ZnSnAs2 (I-42d): theory against experiment

Lattice thermal conductivity at 300 K: calculated: Boltzmann equation in PET-MAD, on a structure that the potential relaxed and DFT didn't, by the Boltzmann equation in a learned potential 18.13 W/(m K) | lab: 15 W/(m K) (thermal conductivity, chalcopyrite, 300 K); 7.4 W/(m K) (thermal conductivity, 298 K)